First-principles data

Compound	Symmetry	Functional	Heat of formation [eV per atom]
Rh2In2Sn	P4/mbm	r2SCAN	-0.36